* Co2NiPt in C2/m, (001) in-plane biaxial strain of +3.6%: SCAN net magnetization 1.25 μB per atom